Q: What does r²SCAN give for spinel CuRh$_2$S$_4$?
A: The real part of the dielectric function at 633 nm is 13 and the imaginary permittivity ε″ at 633 nm is 12.

Q: What does r²SCAN give for F$_{12}$K$_4$NaZn$_3$ (space group Im-3m)?
A: The real part of the dielectric function at 633 nm is 1.6 and the imaginary permittivity ε″ at 633 nm is 0.18.

Task: estimate the r2SCAN+rVV10 result for Br$_2$Pu (space group P-3m1).
Answer: real part of the dielectric function at 633 nm 1.8 and imaginary permittivity ε″ at 633 nm 1.7

Q: What does r²SCAN give for In$_2$MgSr (space group P4/mmm)?
A: The real part of the dielectric function at 633 nm is -11 and the imaginary permittivity ε″ at 633 nm is 11.

Task: estimate the r²SCAN result for Al$_3$CuMg (space group P2$_1$/m).
Answer: real part of the dielectric function at 633 nm -29 and imaginary permittivity ε″ at 633 nm 28

Q: What does r²SCAN give for Ga$_5$Ge (space group Cmmm)?
A: The real part of the dielectric function at 633 nm is -57 and the imaginary permittivity ε″ at 633 nm is 29.

Q: What does r²SCAN give for NbRu$_5$Si$_2$Zr$_2$ (space group P4/mbm)?
A: The real part of the dielectric function at 633 nm is 20 and the imaginary permittivity ε″ at 633 nm is 28.

Q: What does r²SCAN give for As$_2$PbZn$_2$ (space group P-3m1)?
A: The real part of the dielectric function at 633 nm is 26 and the imaginary permittivity ε″ at 633 nm is 29.

Q: What does r²SCAN give for MnNbRuSn (space group F-43m)?
A: The real part of the dielectric function at 633 nm is 12 and the imaginary permittivity ε″ at 633 nm is 22.

Task: estimate the r²SCAN result for Ca$_2$Ge$_2$Pt (space group C2/m).
Answer: real part of the dielectric function at 633 nm 7.4 and imaginary permittivity ε″ at 633 nm 13

Task: estimate the r²SCAN result for MgSc$_2$Zn$_3$ (space group P-3m1).
Answer: real part of the dielectric function at 633 nm 0.90 and imaginary permittivity ε″ at 633 nm 15

Task: estimate the r²SCAN result for P$_2$Pd$_3$Sr (space group C2/m).
Answer: real part of the dielectric function at 633 nm -4.8 and imaginary permittivity ε″ at 633 nm 9.3